First-principles data

At the DFT-LDA level, In₃Se₄ in R-3m, #166 shows a volume of 24.2 Å^3/atom. At the rigid-ion Morse (force field) level, orthorhombic BaSiO₃ shows a volume of 16.5 Å^3/atom. According to DFT-LDA, CuAs₂Se in P3m1, #156 has a volume of 19.9 Å^3/atom. At the rVV10 level, AsP in P3m1, #156 shows a volume of 23.6 Å^3/atom. According to N12, Zr₂Au₂AlGa in P-4m2, #115 has a volume of 20.2 Å^3/atom. According to DFT (PBEsol), GdCu4Ga in F-43m has a volume of 14.5 Å^3/atom. At the r2SCAN meta-GGA level, Cd2ZnS3 in Cm shows a volume of 23.3 Å^3/atom. According to MACE-MPA-0 (machine-learned potential), TaTiSi in P4/mbm, #127 has a volume of 15.8 Å^3/atom. According to PET-OMat-S (machine-learned potential), MoNi5 in P-62m has a volume of 11.5 Å^3/atom. According to DFT (PBEsol), NbIr₂ in P-1, #2 has a volume of 15.1 Å^3/atom. According to SevenNet-0 (machine-learned potential), Mg₂Nb₂O₇ in C2/m, #12 has a volume of 14.1 Å^3/atom. At the PET-OMat-S (machine-learned potential) level, Zr₆B₂CS₃ in C2/m, #12 shows a volume of 16.2 Å^3/atom.